1. TaRh2Ru (P4/mmm), at the lattice parameters of TaRh2Ni: PBEsol ab-plane electron-phonon resistivity at room temperature 8.951 μΩ·cm, phonon contribution to the c-axis resistivity at room temperature 7.799 μΩ·cm, electron-phonon coupling constant λ 0.345, electronic mean free path at room temperature 9.806 nm
2. Ag2Cu2TiTe4 (I-42m), ε_biax = -0.75% in the (001) plane: r²SCAN0 computed energy band gap 2.44 eV
3. Cu2ZrTe3 (C2/m), at 4 GPa: MACE-MPA-0 (machine-learned potential) lowest Γ-point phonon frequency excluding acoustic modes (imaginary reported as negative) 41.87 cm^-1
4. BaSrPdAg (Amm2): r2SCAN density of electronic states g(E) within roughly 0.2 eV on either side of the Fermi level 0.481 states/eV per atom, mean magnitude of the group velocity on the Fermi surface 5.092 10⁵ m/s, orientationally averaged unscreened plasma frequency 3.545 eV, product of resistivity and electron mean free path, averaged over directions 23.85 10⁻¹⁶ Ω m²
5. CsMgAgS2 (Cmme), +3% equibiaxial strain in (010), other strain components zero: r2SCAN ΔE vs. the undeformed cell 8.448 meV atom⁻¹, average in-plane normal stress (+ tensile, − compressive) 1.518 GPa
6. Y6Al5InO18 (Cm): PBEsol arithmetic mean of the Voigt and Reuss shear moduli 84.20 GPa, polycrystalline Young's modulus (Hill) 217.2 GPa, highest zone-center phonon frequency of the computed cell 803.0 cm^-1, mixing enthalpy with respect to P63cm YInO3 and P63cm YAlO3 -1.394 meV atom⁻¹, Poisson's ratio (Hill) 0.290, longitudinal sound speed in the polycrystalline material 7.567 km/s
7. TaTiV2N4 (Pmm2): r2SCAN electron-phonon coupling constant λ 0.410, electronic mean free path at room temperature 3.305 nm
8. ordered In0.8Al0.2P0.4As0.6 (R3m): HSE06 computed minimum direct energy gap 1.039 eV, directional harmonic mean hole mass ⟨1/mh*⟩⁻¹ 0.156 mₑ
9. Ta2Ti3CN4 (P3m1): PBEsol lowest Γ-point phonon frequency excluding acoustic modes (imaginary reported as negative) 73.50 cm^-1
10. MgCdZn5Se7 (R3m): HSE06 lowest Γ-point phonon frequency excluding acoustic modes (imaginary reported as negative) 24.67 cm^-1
11. ordered InP0.6As0.4 (I-4m2): GFN1-xTB (tight binding) (remark: without LO-TO splitting) highest phonon wavenumber at q = 0 (without LO–TO splitting) 349 cm^-1
12. Si3As4 (Fd-3m): PBEsol density of electronic states g(E) within roughly 0.4 eV on either side of the Fermi level 0.448 states/eV per atom
13. CoCuAl4 (R-3m): r2SCAN density of electronic states g(E) within roughly 0.2 eV on either side of the Fermi level 0.462 states/eV per atom, orientationally averaged unscreened plasma frequency 6.306 eV, ab-plane unscreened plasma frequency 6.653 eV, free-carrier plasma energy in the c direction 5.548 eV, product of resistivity and electron mean free path, averaged over directions 9.543 10⁻¹⁶ Ω m², in-plane ρλ product 8.809 10⁻¹⁶ Ω m²
14. ordered NbS0.75Se1.25 (P3m1): HSE06+D3(BJ) B0 61 GPa
15. ZnSn5 (Cmmm): AM05 E_form 0.05 eV atom⁻¹
16. Ga4PNSb2 (Amm2): PET-OMat-S (machine-learned potential) volume per atom 22.4 Å³ per atom
17. V5RuSi2 (P-4m2): optB86b-vdW density of electronic states g(E) within roughly 0.2 eV on either side of the Fermi level 0.522 states/eV per atom
18. beta-WB, [010] axis strained uniaxially by -2.4%: HISS (remark: without LO-TO splitting) highest phonon wavenumber at q = 0 (without LO–TO splitting) 669 cm^-1
19. NiRh2Ga3 (P4/mmm): PET-OMat-S (machine-learned potential) (remark: without LO-TO splitting) highest phonon wavenumber at q = 0 (without LO–TO splitting) 215 cm^-1
20. Sn2PtS6 (C2/m): rev-vdW-DF2 volume per atom 21.6 Å³ per atom
21. Ti2S (P63/mmc): LDA density of electronic states g(E) within roughly 0.2 eV on either side of the Fermi level 0.675 states/eV per atom
22. ordered CuGaTe1.5S0.5 (C2): PBEsol computed energy band gap 0.41 eV
23. NiSi (Pmmn), +4.5% shear deformation between [010] and [100]: AM05 density of electronic states g(E) within roughly 0.2 eV on either side of the Fermi level 0.287 states/eV per atom, mean magnitude of the group velocity on the Fermi surface 5.647 10⁵ m/s
24. Sc2ZrGa (Pmmm): PET-OMat-S (machine-learned potential) E_form -0.24 eV atom⁻¹
25. CuInGe2O6 (R3): PBEsol computed energy band gap 0.00 eV
26. Ba4Pt (P2/m): HSE06 density of electronic states g(E) within roughly 0.2 eV on either side of the Fermi level 0.617 states/eV per atom
27. Li2HgGeS2Te2 (C2): PBEsol (remark: doubtful) directional harmonic mean hole mass ⟨1/mh*⟩⁻¹ 0.424 mₑ
28. ordered Cd0.75Hg0.25S0.25Se0.5Te0.25 (Cm): HSE06 computed energy band gap 1.10 eV
29. LiLa2RuO6 (C2/m): r2SCAN (remark: not the ground state) E_form -2.70 eV atom⁻¹
30. In4NSbAs2 (Pmm2): r²SCAN+D3(BJ)-ATM+SOC E_form -0.15 eV atom⁻¹
31. RbY2InS4 (P-6m2): HSE06 (remark: without LO-TO splitting) highest phonon wavenumber at q = 0 (without LO–TO splitting) 314 cm^-1
32. NaLiTe (F-43m): r2SCAN unit-cell parameter a 6.937 angstrom, mass per unit volume 3.135 g cm⁻³, average nearest-neighbor distance ⟨dNN⟩ 3.004 angstrom